{"formula": "monoclinic HfO2", "sg": "P21/c", "case": "C on O's site next to Ca on Hf's site, in its lowest form at each charge", "xc": "DD-r2SCAN", "remark": "the supercell may bias an open shell's anisotropy; not checked against measurements", "lowest eigenvalue of the elastic dipole tensor in charge state 0 (positive for lattice expansion) [eV]": 8.1, "intermediate principal elastic dipole component, charge 0 (sign convention: positive = expansive) [eV]": 11.9, "maximum eigenvalue of the elastic dipole tensor P_ij for q = 0 (positive = expansive) [eV]": 22.0}
{"formula": "alpha-Al2O3", "sg": "#167", "case": "hafnium incorporated on the aluminum sublattice adjacent to yttrium incorporated on the aluminum sublattice (HfAl–YAl), lowest-energy configuration for each charge state", "xc": "HSE06", "remark": "not checked against measurements", "lowest principal elastic dipole moment at charge -1 and E_F = E_v (positive sign: defect expands the lattice) [eV]": 36.1, "second-largest principal value of the elastic dipole tensor P_ij at q = -1 with the Fermi level at the valence band edge (positive sign for expansion) [eV]": 45.9, "largest eigenvalue of the defect force-dipole tensor at charge -1, with the Fermi level at the valence band edge (positive when the defect expands the lattice) [eV]": 57.5}